Relaxed structures from a DFT study of TiCl adsorbed on Al-terminated Al3Ti(110) precovered with 10.7 C per nm²

They can include metastable forms and reference structures, such as a clean host or a free molecule. Learned potentials proposed many of the starting structures, and made any amorphous part.

A slab (Al66C15ClTi19), relaxed in rev-vdW-DF2 with the first 48 atoms held:
101
Lattice="10.842 0 0 -2.7105 12.9145 0 0 0 25" pbc="T T F"
Al 1.355 2.152 6
Al 4.066 2.152 6
Al 6.776 2.152 6
Al 9.487 2.152 6
Al -1.355 6.457 6
Al 1.355 6.457 6
Al 4.066 6.457 6
Al 6.776 6.457 6
Al -1.355 10.762 6
Al 1.355 10.762 6
Al 4.066 10.762 6
Al 6.776 10.762 6
Al 0 0 7.355
Ti 2.711 0 7.355
Al 5.421 0 7.355
Ti 8.132 0 7.355
Ti 0 4.305 7.355
Al 2.71 4.305 7.355
Ti 5.421 4.305 7.355
Al 8.132 4.305 7.355
Al 0 8.61 7.355
Ti 2.711 8.61 7.355
Al 5.421 8.61 7.355
Ti 8.131 8.61 7.355
Al 1.355 2.152 8.71
Al 4.066 2.152 8.71
Al 6.776 2.152 8.71
Al 9.487 2.152 8.71
Al -1.355 6.457 8.71
Al 1.355 6.457 8.71
Al 4.066 6.457 8.71
Al 6.776 6.457 8.71
Al -1.355 10.762 8.71
Al 1.355 10.762 8.71
Al 4.066 10.762 8.71
Al 6.776 10.762 8.71
Ti 0 0 10.066
Al 2.711 0 10.066
Ti 5.421 0 10.066
Al 8.132 0 10.066
Al 0 4.305 10.066
Ti 2.71 4.305 10.066
Al 5.421 4.305 10.066
Ti 8.132 4.305 10.066
Ti 0 8.61 10.066
Al 2.711 8.61 10.066
Ti 5.421 8.61 10.066
Al 8.131 8.61 10.066
Al 6.612 2.09 11.278
Al 9.472 6.5 11.293
Al 6.798 10.743 11.345
Al -1.36 10.812 11.269
Al 4.094 10.756 11.304
Al 1.272 2.085 11.369
Al 3.991 2.208 11.392
Al 1.46 6.369 11.35
Al 6.772 6.57 11.441
Al 1.289 10.752 11.373
Al 9.392 2.204 11.521
Al 4.118 6.66 11.539
C 9.46 4.388 11.608
Ti 5.796 4.249 12.69
Al 2.079 12.891 12.713
Ti 4.864 12.792 12.822
Ti 0.283 4.265 12.874
Al 5.544 8.731 12.871
Al 7.599 12.862 12.927
Al 2.905 4.602 12.987
Al 0.296 8.012 12.976
Ti 2.975 9.118 13.046
C 3.316 1.254 13.144
C 8.939 1.353 13.331
Ti -0.685 12.542 13.341
C 1.315 5.949 13.409
C 6.932 5.867 13.414
C 4.356 10.702 13.432
Al 8.439 4.558 13.451
Ti -2.012 9.608 13.537
C 4.069 7.45 13.551
Al 7.304 2.247 13.898
Al 1.869 2.243 14.01
C 6.993 9.105 14.114
C 6.101 0.714 14.184
Al 4.672 2.204 14.238
C 4.464 4.17 14.194
C -1.191 7.695 14.337
Al 5.133 6.044 14.444
Al 7.725 7.347 14.37
C 1.506 8.906 14.43
Al 6.239 10.859 14.444
Al 1.13 10.854 14.488
C 0.697 0.727 14.562
Al 10.141 2.227 14.594
C -0.852 4.177 14.65
Al 2.379 7.103 14.674
Al -0.13 5.987 14.915
C -0.833 10.711 14.88
Al 3.447 11.797 15.003
Al -2.336 11.905 15.507
Ti -0.15 8.853 15.647
Cl -0.295 8.54 17.881

A slab (Al66C15ClTi19), relaxed in rev-vdW-DF2 with the first 48 atoms held:
101
Lattice="10.842 0 0 -2.7105 12.9145 0 0 0 25" pbc="T T F"
Al 1.355 2.152 6
Al 4.066 2.152 6
Al 6.776 2.152 6
Al 9.487 2.152 6
Al -1.355 6.457 6
Al 1.355 6.457 6
Al 4.066 6.457 6
Al 6.776 6.457 6
Al -1.355 10.762 6
Al 1.355 10.762 6
Al 4.066 10.762 6
Al 6.776 10.762 6
Al 0 0 7.355
Ti 2.711 0 7.355
Al 5.421 0 7.355
Ti 8.132 0 7.355
Ti 0 4.305 7.355
Al 2.71 4.305 7.355
Ti 5.421 4.305 7.355
Al 8.132 4.305 7.355
Al 0 8.61 7.355
Ti 2.711 8.61 7.355
Al 5.421 8.61 7.355
Ti 8.131 8.61 7.355
Al 1.355 2.152 8.71
Al 4.066 2.152 8.71
Al 6.776 2.152 8.71
Al 9.487 2.152 8.71
Al -1.355 6.457 8.71
Al 1.355 6.457 8.71
Al 4.066 6.457 8.71
Al 6.776 6.457 8.71
Al -1.355 10.762 8.71
Al 1.355 10.762 8.71
Al 4.066 10.762 8.71
Al 6.776 10.762 8.71
Ti 0 0 10.066
Al 2.711 0 10.066
Ti 5.421 0 10.066
Al 8.132 0 10.066
Al 0 4.305 10.066
Ti 2.71 4.305 10.066
Al 5.421 4.305 10.066
Ti 8.132 4.305 10.066
Ti 0 8.61 10.066
Al 2.711 8.61 10.066
Ti 5.421 8.61 10.066
Al 8.131 8.61 10.066
Al 4.057 10.81 11.237
Al 6.633 2.122 11.284
Al 9.453 6.474 11.312
Al -1.258 10.641 11.271
Al 1.321 10.789 11.298
Al 6.768 10.819 11.325
Al 1.385 2.104 11.439
Al 4.017 2.232 11.361
Al 1.423 6.48 11.54
Al 4.08 6.607 11.47
Al 6.736 6.554 11.478
Al 9.453 2.104 11.601
C 9.449 4.327 11.595
C 8.288 11.637 12.358
Ti 5.631 4.27 12.729
Al 1.932 12.887 12.67
Al -0.075 8.463 12.785
Al 5.467 8.915 12.784
Ti 2.785 9.157 12.773
Ti 0.229 4.268 12.948
Ti 4.705 12.79 12.85
C 3.092 1.261 12.991
Al 2.859 4.55 12.955
C 4.131 10.678 13.279
C 8.845 1.327 13.404
Al 8.282 4.552 13.392
Ti -0.907 12.519 13.364
C 6.727 5.872 13.495
C 1.344 5.833 13.595
Ti 8.406 9.994 13.8
Al 7.297 12.679 13.78
Al 7.177 2.235 13.956
Al 1.773 2.229 14.125
C 5.93 0.699 14.156
Al 4.485 2.093 14.233
C 4.342 4.027 14.223
C -1.374 7.799 14.223
Al 7.556 7.418 14.283
C 1.397 8.847 14.269
C 6.66 9.099 14.327
Al 2.591 7.127 14.375
Al 1.133 10.856 14.38
Al 10.034 2.308 14.645
C 9.815 4.259 14.611
Al 4.951 5.883 14.728
C 0.604 0.779 14.833
Al -0.311 6.077 14.806
Al 5.729 10.741 14.815
C -0.8 10.803 14.89
Al 3.386 11.797 15.079
Ti -0.236 8.876 15.447
Al -1.945 12.059 16.015
Cl 0.231 6.906 16.919

A slab (Al66C15ClTi19), relaxed in rev-vdW-DF2 with the first 48 atoms held:
101
Lattice="10.842 0 0 -2.7105 12.9145 0 0 0 25" pbc="T T F"
Al 1.355 2.152 6
Al 4.066 2.152 6
Al 6.776 2.152 6
Al 9.487 2.152 6
Al -1.355 6.457 6
Al 1.355 6.457 6
Al 4.066 6.457 6
Al 6.776 6.457 6
Al -1.355 10.762 6
Al 1.355 10.762 6
Al 4.066 10.762 6
Al 6.776 10.762 6
Al 0 0 7.355
Ti 2.711 0 7.355
Al 5.421 0 7.355
Ti 8.132 0 7.355
Ti 0 4.305 7.355
Al 2.71 4.305 7.355
Ti 5.421 4.305 7.355
Al 8.132 4.305 7.355
Al 0 8.61 7.355
Ti 2.711 8.61 7.355
Al 5.421 8.61 7.355
Ti 8.131 8.61 7.355
Al 1.355 2.152 8.71
Al 4.066 2.152 8.71
Al 6.776 2.152 8.71
Al 9.487 2.152 8.71
Al -1.355 6.457 8.71
Al 1.355 6.457 8.71
Al 4.066 6.457 8.71
Al 6.776 6.457 8.71
Al -1.355 10.762 8.71
Al 1.355 10.762 8.71
Al 4.066 10.762 8.71
Al 6.776 10.762 8.71
Ti 0 0 10.066
Al 2.711 0 10.066
Ti 5.421 0 10.066
Al 8.132 0 10.066
Al 0 4.305 10.066
Ti 2.71 4.305 10.066
Al 5.421 4.305 10.066
Ti 8.132 4.305 10.066
Ti 0 8.61 10.066
Al 2.711 8.61 10.066
Ti 5.421 8.61 10.066
Al 8.131 8.61 10.066
Al 6.634 2.13 11.283
Al 9.456 6.478 11.305
Al -1.25 10.619 11.273
Al 1.336 10.776 11.343
Al 4.028 10.795 11.265
Al 6.76 10.838 11.332
Al 1.389 2.118 11.434
Al 4.023 2.241 11.361
Al 4.108 6.566 11.425
Al 1.423 6.505 11.477
Al 6.754 6.563 11.478
Al 9.442 2.133 11.598
C 9.44 4.348 11.6
C 8.306 11.647 12.333
Al 4.674 0.003 12.684
Ti 5.647 4.301 12.734
Al -0.073 8.441 12.826
Al 5.51 8.908 12.771
Ti 2.823 9.023 12.801
Ti 0.238 4.292 12.907
Al 2.858 4.581 12.924
Ti 4.707 12.799 12.863
C 3.127 1.287 12.998
C 4.066 10.653 13.289
Ti -0.869 12.528 13.307
C 8.857 1.351 13.4
Al 8.302 4.598 13.441
C 1.331 5.864 13.471
C 6.735 5.916 13.5
Al 7.313 12.702 13.742
Ti 8.407 10.028 13.831
Al 7.197 2.267 13.943
Al 1.796 2.245 14.114
C 5.946 0.748 14.171
Al 4.507 2.155 14.232
C 4.321 4.097 14.202
Al 7.568 7.45 14.307
C -1.374 7.837 14.278
C 1.421 8.862 14.273
C 6.655 9.123 14.349
Al 1.187 10.845 14.348
Al 10.054 2.335 14.636
C 9.87 4.29 14.627
Al 4.822 6.035 14.561
Al 2.304 7.09 14.728
C 0.62 0.801 14.813
Al -0.252 6.114 14.812
C -0.765 10.829 14.833
Al 5.691 10.759 14.766
Al 3.381 11.86 15.111
Ti -0.208 8.906 15.535
Al -1.949 12.05 15.908
Cl -0.243 8.599 17.777

A slab (Al66C15ClTi19), relaxed in rev-vdW-DF2 with the first 48 atoms held:
101
Lattice="10.842 0 0 -2.7105 12.9145 0 0 0 25" pbc="T T F"
Al 1.355 2.152 6
Al 4.066 2.152 6
Al 6.776 2.152 6
Al 9.487 2.152 6
Al -1.355 6.457 6
Al 1.355 6.457 6
Al 4.066 6.457 6
Al 6.776 6.457 6
Al -1.355 10.762 6
Al 1.355 10.762 6
Al 4.066 10.762 6
Al 6.776 10.762 6
Al 0 0 7.355
Ti 2.711 0 7.355
Al 5.421 0 7.355
Ti 8.132 0 7.355
Ti 0 4.305 7.355
Al 2.71 4.305 7.355
Ti 5.421 4.305 7.355
Al 8.132 4.305 7.355
Al 0 8.61 7.355
Ti 2.711 8.61 7.355
Al 5.421 8.61 7.355
Ti 8.131 8.61 7.355
Al 1.355 2.152 8.71
Al 4.066 2.152 8.71
Al 6.776 2.152 8.71
Al 9.487 2.152 8.71
Al -1.355 6.457 8.71
Al 1.355 6.457 8.71
Al 4.066 6.457 8.71
Al 6.776 6.457 8.71
Al -1.355 10.762 8.71
Al 1.355 10.762 8.71
Al 4.066 10.762 8.71
Al 6.776 10.762 8.71
Ti 0 0 10.066
Al 2.711 0 10.066
Ti 5.421 0 10.066
Al 8.132 0 10.066
Al 0 4.305 10.066
Ti 2.71 4.305 10.066
Al 5.421 4.305 10.066
Ti 8.132 4.305 10.066
Ti 0 8.61 10.066
Al 2.711 8.61 10.066
Ti 5.421 8.61 10.066
Al 8.131 8.61 10.066
Al -1.355 10.79 11.221
Al 6.651 2.101 11.277
Al 4.042 2.2 11.339
Al 4.073 10.711 11.306
Al 1.298 10.756 11.299
Al 6.748 10.751 11.31
Al 1.375 6.39 11.431
Al 1.396 2.031 11.502
Al 9.416 2.171 11.51
Al 6.716 6.522 11.485
Al 4.05 6.603 11.528
C 9.442 4.385 11.603
Al 9.418 6.644 11.636
Ti 5.727 4.184 12.71
Al 0.15 8.515 12.658
Al 1.916 12.85 12.685
Ti 4.685 12.748 12.835
Ti 0.216 4.121 12.9
Al 2.851 4.43 12.878
Al 5.453 8.656 12.884
Al 7.452 12.787 12.916
C 3.112 1.228 12.967
Ti 2.869 9.087 13.006
C 8.788 1.295 13.292
Ti 8.433 9.491 13.252
Ti -0.834 12.427 13.317
Al 8.344 4.492 13.44
C 1.315 5.687 13.38
C 6.823 5.816 13.52
C 4.214 10.667 13.454
C 3.947 7.413 13.553
C -1.348 7.5 13.629
Al 7.157 2.186 13.942
C 5.905 0.669 14.188
Al 1.785 2.098 14.175
Al 4.471 2.127 14.236
C 4.346 4.092 14.159
C 6.814 8.998 14.234
C 1.289 8.815 14.317
Al 4.974 5.967 14.387
Al 2.182 7.041 14.511
Al 7.675 7.275 14.512
Al 6.045 10.759 14.485
C 0.548 0.594 14.562
Al 10.003 2.116 14.593
C 9.891 4.069 14.617
Al 0.926 10.747 14.576
C -1.076 10.524 14.652
Al -0.186 5.875 14.803
Al 3.232 11.741 14.996
Ti -0.543 8.559 15.215
Al 8.326 11.725 15.43
Cl 8.521 7.377 16.684

A slab (Al66C15ClTi19), relaxed in rev-vdW-DF2 with the first 48 atoms held:
101
Lattice="10.842 0 0 -2.7105 12.9145 0 0 0 25" pbc="T T F"
Al 1.355 2.152 6
Al 4.066 2.152 6
Al 6.776 2.152 6
Al 9.487 2.152 6
Al -1.355 6.457 6
Al 1.355 6.457 6
Al 4.066 6.457 6
Al 6.776 6.457 6
Al -1.355 10.762 6
Al 1.355 10.762 6
Al 4.066 10.762 6
Al 6.776 10.762 6
Al 0 0 7.355
Ti 2.711 0 7.355
Al 5.421 0 7.355
Ti 8.132 0 7.355
Ti 0 4.305 7.355
Al 2.71 4.305 7.355
Ti 5.421 4.305 7.355
Al 8.132 4.305 7.355
Al 0 8.61 7.355
Ti 2.711 8.61 7.355
Al 5.421 8.61 7.355
Ti 8.131 8.61 7.355
Al 1.355 2.152 8.71
Al 4.066 2.152 8.71
Al 6.776 2.152 8.71
Al 9.487 2.152 8.71
Al -1.355 6.457 8.71
Al 1.355 6.457 8.71
Al 4.066 6.457 8.71
Al 6.776 6.457 8.71
Al -1.355 10.762 8.71
Al 1.355 10.762 8.71
Al 4.066 10.762 8.71
Al 6.776 10.762 8.71
Ti 0 0 10.066
Al 2.711 0 10.066
Ti 5.421 0 10.066
Al 8.132 0 10.066
Al 0 4.305 10.066
Ti 2.71 4.305 10.066
Al 5.421 4.305 10.066
Ti 8.132 4.305 10.066
Ti 0 8.61 10.066
Al 2.711 8.61 10.066
Ti 5.421 8.61 10.066
Al 8.131 8.61 10.066
Al 1.362 2.055 11.339
Al 6.622 2.088 11.314
Al 4.131 6.441 11.278
Al 1.337 10.723 11.323
Al 4.051 2.226 11.364
Al 6.756 6.542 11.412
Al 4.026 10.7 11.361
Al 6.702 10.842 11.389
Al -1.433 10.868 11.414
Al 9.406 2.15 11.501
Al 1.388 6.508 11.456
Al -1.344 6.625 11.541
C 9.515 4.299 11.555
Ti 5.757 4.35 12.655
Ti 0.318 4.088 12.846
Al 5.173 8.493 12.754
Al 0.039 8.866 12.811
Al 2.212 12.896 12.833
Al 10.528 0.068 12.901
Al 2.917 4.57 12.922
Ti 8.19 8.838 12.866
C 3.386 1.266 13.027
Ti 4.951 12.762 13.006
Al 8.485 4.785 13.319
C 9.008 1.345 13.359
C 1.35 5.779 13.408
C -1.368 10.448 13.416
C 9.011 6.885 13.593
Ti -0.293 12.388 13.627
Al 7.422 2.416 13.868
Ti 2.548 9.995 13.871
Al 1.932 2.136 13.993
Al 4.704 2.311 14.166
C 4.455 4.267 14.187
C 6.653 8.891 14.184
C 6.168 0.976 14.325
Al 2.126 7.257 14.337
C 3.934 7.825 14.252
Al 6.537 10.879 14.277
C 1.016 8.755 14.55
C 1.447 11.628 14.48
C 0.816 0.625 14.608
C -0.824 4.086 14.574
Al -0.31 6.009 14.571
Al 4.917 6.109 14.621
Al 7.283 7.02 14.595
C 4.509 10.876 14.554
Al 10.218 2.139 14.673
Al -0.011 10.271 15.123
Al 3.215 12.213 15.255
Ti 5 9.052 15.414
Al -2.215 11.725 15.459
Cl 4.954 8.817 17.67
